1. 2H-SiC, point defect P_Si, under -0.75% of biaxial strain in the (0001) plane, 1 in 18: PBEsol (remark: doubtful: the moment doesn't fit the electron count, so bands are partly filled on this k-mesh) theoretical largest energy gap near the Fermi level 1.915 eV, theoretical energy separation between the highest filled and lowest empty states 0.000 eV; vs measured: undoped SiC (2H, P63mc): band gap 3.2 eV